tetragonal Ni5Al2Ge (space group I4/mmm); DFT-r2SCAN; shear modulus: 71.6 GPa; Young modulus: 191 GPa; Poisson ratio: 0.33; crystal density: 7.63 g/cc; bulk modulus −V(∂P/∂V): 190 GPa; universal elastic anisotropy (A_U): 2.9
La4Y3Mg (space group P4/mmm); DFT-r2SCAN; ρλ along the worst axis: 97.1 ×10⁻¹⁶ Ω m²; degree of transport spin polarisation: 11 %
triclinic Na2SnSi2O7 (space group P-1); DFT-r2SCAN; number of electrons in occupied 2p states per O atom: 5.2; band center ε_2p − E_VBM of occupied O states: -2.30 eV
K2PoTeO6 (space group Fm-3m); r²SCAN shifted to the HSE06 gap with spin–orbit coupling; direct absorption coefficient at 589 nm: 0.00 per μm; ideal PCE at 0.5 μm absorber thickness (direct transitions only): 1.7 %
monoclinic AgCuPO4 (space group P21/c); r²SCAN shifted to the HSE06 gap; refractive index n (λ → ∞): 1.95; optical permittivity ε_opt: 3.79; RI at 589 nm: 2.05; birefringence in the long-wavelength limit: 0.145; birefringence (λ = 589 nm): 0.207; Abbe no.: 7.7
tetragonal MgIn2SnAs4 (space group I-42m); r²SCAN+rVV10; CBM effective mass: 0.06 m0
orthorhombic LaGaSb2 (space group C2221); r²SCAN+rVV10; closest Ga–Ga contact distance: 2.55 Å; NN Ga–Sb separation: 2.75 Å; closest Sb–Sb contact distance: 3.09 Å; NN La–Sb separation: 3.30 Å
orthorhombic Ti3MoSn2 (space group Cmmm); DFT-r2SCAN; ρλ along the worst axis: 28.1 ×10⁻¹⁶ Ω m²
monoclinic CsSb2O4(PO4) (space group C2/m); DFT-r2SCAN; electron effective mass for density of states calculations: 0.45 m0; CB effective density of states at 300 K: 7.5e+18 per cm³; energy difference between the first and second conduction bands: 0.63 eV; hole effective mass m_p*: 9.0 m0; m*_DOS,h: 17 m0; N_v at 300 K: 1.7e+21 per cm³
Cs2AgNbS4 (space group Fddd); r²SCAN+rVV10; band center ε_3p − E_VBM of occupied S states: -2.16 eV
orthorhombic CaCu2ZnSi (space group Imm2); DFT-r2SCAN; unsigned quadrupole coupling constant (QCC) of Zn: 6.49 MHz; highest zero-field quadrupole resonance frequency of the Zn nuclei: 1.94 MHz; EFG tensor eigenvalue V_zz for Si: 1.61 ×10²¹ V/m²; asymmetry parameter η of the Si EFG tensor: 0.20
monoclinic Ba4Te2SeS (space group P2/m); r²SCAN+rVV10; K_0: 37 GPa